Simulation summary

Task: estimate the r2SCAN+D3(BJ) result for a S dopant on a Br site (site 1 of 3) in ZrIBr2 [Amm2, orthorhombic] (1 in 16).
Answer: substitution energy 0.01 eV

Task: estimate the HSE06 result for Al3Ga2In3As8 [Cm, monoclinic].
Answer: calculated max. energy gap near EF 1.010 eV and calculated energy of the lowest unoccupied state relative to the highest occupied state 1.010 eV

In experiments on ZnIn2S4 (hexagonal, P63mc), the optical gap is 2.44 eV (powder, hydrothermal flower-like particles about 1 um across, approximate value, UV-vis diffuse reflectance).
Q: What does HSE06+D3(BJ) give for ZnIn2S4 [R3m]?
A: The calculated min. direct gap is 1.112 eV.

Q: What does LDA give for the (100) face of D022 vanadium trialuminide (5.6 Å film)?
A: The work function φ is 4.34 eV.

Q: What does HSE06+D3(BJ) give for a neutral vacant Ga site (site 2 of 4) in Ga4In4Se7Te [P1, triclinic] (32-atom cell, from the pure elements) (remark: doubtful: it includes the strain energy of another functional's geometry)?
A: The E_form is 2.82 eV.

Q: What does HSE06 give for the (010) face of Sn2Pb3S2Te3 [Cm, monoclinic] (4.4 Å film)?
A: The calculated band gap Eg is 1.74 eV.

Q: What does RS-DDH give for RbCsBr2F2 [Cmcm, orthorhombic]?
A: The calculated band gap Eg is 5.60 eV.

Q: What does HSE06 give for the (110) surface of Hf2Nb3TiC6 [C2/m] (9.0 Å film) (remark: doubtful: it includes the strain energy of another functional's geometry)?
A: The specific surface energy is 2.52 J/m^2.

Task: estimate the v2-sregTM result for a slab cut parallel to the (100) plane of Sn2AgLa2 (about 8 Å thick (on the ordered crystal's own axes)).
Answer: work function φ 2.96 eV

Task: estimate the r2SCAN result for the (10-10) surface of Sc3NiAl3Si2 [P-62m] (17.0 Å film).
Answer: nearest-neighbor distance averaged over all atoms 2.577 Å, slab thickness between the outermost nuclei 15.80 Å and closest atom–atom distance 2.484 Å

Task: estimate the r2SCAN result for the (100) face of NiCoZr4 [I422, tetragonal] (9.5 Å film).
Answer: density of electronic states g(E) within roughly 0.2 eV on either side of the Fermi level 0.949 states/eV per atom

Q: What does PBEsol give for Zn2Ni3Ti [P4/mmm, tetragonal]?
A: The atomic volume is 12.0 A^3/atom.

Q: What does r2SCAN-L give for a Si dopant on an Al site (next to 2 P and 2 Sb) in Al3P2Sb [I-4m2, tetragonal] (1 in 15) (remark: doubtful: it includes the strain energy of another functional's geometry)?
A: The substitution energy is 1.99 eV.

Task: estimate the rev-vdW-DF2 result for the (100) face of ordered Si0.5Ge0.25Sn0.25 [Ama2, orthorhombic] (6.0 Å film, hydrogen-capped).
Answer: calculated min. direct gap 1.312 eV

Q: What does SevenNet-l3i5 (machine-learned potential) give for neutral interstitial O in PdIr3Ca2Ge4 [P-4m2, tetragonal] (30-atom cell, from the pure elements)?
A: The E_form is -1.48 eV.

Task: estimate the PET-OMat-S (machine-learned potential) result for the (001) face of In5NiPd6 [Immm, orthorhombic] (6.5 Å film).
Answer: specific surface energy 0.69 J/m^2